Calculations on SiGe₃C₄ in Pm, no. 6 with DFT-r2SCAN yield a mean nearest-neighbour distance of Si of 1.957 angstrom and a mean nearest-neighbour distance of Ge of 2.097 angstrom.

Calculations on Ge4SnSi2C in Pm with DFT-r2SCAN yield a mean nearest-neighbour distance of Si of 2.102 angstrom and a mean nearest-neighbour distance of Sn of 2.492 angstrom.